{"compound": "ScCrV2O6", "space_group": "R3", "method": "HSE06", "formation energy [eV per atom]": -2.88}
{"compound": "LaNd2TaO7", "space_group": "Cmcm, #63", "method": "HSE06", "formation energy [eV per atom]": -3.45}
{"compound": "Cs2W2O7", "space_group": "P21212", "method": "r2SCAN+U+rVV10", "density [g/cm³]": 6.81, "energy above competing phases [meV/atom]": -1}
{"compound": "(10-10) Ba2RhPd surface", "space_group": "P-3m1, #164", "method": "r²SCAN", "work function [eV]": 1.63}
{"compound": "BaMgO2", "space_group": "P3121", "system": "(10-12) surface", "method": "band alignment in G0W0 (on r2SCAN's bands)", "remark": "about 1.5 eV more on a face of like energy", "ionisation energy by G0W0 at the most stable face [eV]": 5.25, "electron affinity by G0W0 [eV]": -0.24}
{"compound": "NaGdMg2Mo6O16", "space_group": "P3m1", "method": "r2SCAN+U", "computed least direct gap [eV]": 1.90}
{"compound": "Mg7TeI12", "space_group": "R-3, #148", "method": "r2SCAN+rVV10", "shear modulus [GPa]": 15, "Young's modulus [GPa]": 38}
{"compound": "α-titanium monoxide", "method": "r2SCAN+U", "bulk modulus [GPa]": 179}
{"compound": "Y7Sc4AlN12", "space_group": "Pm, #6", "method": "r2SCANh", "magnetic moment [μB per atom]": 0.00}
{"compound": "LiVMo2S6", "space_group": "P6_3/mcm, #193", "method": "HSE06", "computed least direct gap [eV]": 1.46}
{"compound": "(1 1 0) Ta3Co2OsN surface", "space_group": "Fd-3m, #227", "system": "no spin", "method": "r²SCAN", "surface energy [J/m²]": 3.08}
{"compound": "BaYAuTe3", "space_group": "Cmcm", "system": "(130) surface", "method": "r2SCAN+rVV10", "surface energy [J/m²]": 0.49}
{"compound": "La3Cu3Sb4", "space_group": "I-43d, #220", "method": "r²SCAN", "formation energy [eV per atom]": -0.95}
{"compound": "(1 1 4) Pb4LaTe5 surface", "space_group": "I4/mmm, #139", "method": "r²SCAN", "remark": "perhaps lowered by a distortion", "surface energy [J/m²]": 0.24}
{"compound": "Pt2Br3F5", "space_group": "P2_1, #4", "method": "HSE06", "computed band gap [eV]": 2.40}
{"compound": "Tl4SiCS6", "space_group": "P-1, #2", "method": "r2SCAN+rVV10", "energy above competing phases [meV/atom]": 69, "cohesive energy [eV/atom]": 3.77}
{"compound": "RbY3In2Se6", "space_group": "P-1, #2", "method": "r²SCAN", "electronic permittivity by r2SCAN": 6.93}
{"compound": "Li2Mg6NiCu6Sn7", "space_group": "R3", "method": "r²SCAN", "magnetic moment [μB per atom]": 0.00}
{"compound": "AlSi2C2N", "space_group": "Cmc21", "method": "r2SCAN+rVV10", "magnetic moment [μB per atom]": 0.00}
{"compound": "ordered CrBr1.5Cl1.5", "space_group": "R3, #146", "method": "r2SCAN+U+rVV10", "formation energy [eV per atom]": -1.20}
{"compound": "Be2NiAl2GeO8", "space_group": "Pmc2_1, #26", "method": "r2SCAN+U", "magnetic moment [μB per atom]": 0.00}
{"compound": "SrAgCuSiTe4", "space_group": "I-4, #82", "method": "HSE06+D3", "computed band gap [eV]": 0.78}
{"compound": "Bi2In7Se12", "space_group": "R-3m, #166", "system": "no spin", "method": "r2SCAN+rVV10", "volume [Å³ per atom]": 28.8}
{"compound": "CsHf10RhZn3Bi4", "space_group": "P4mm", "method": "r²SCAN", "magnetic moment [μB per atom]": 0.00}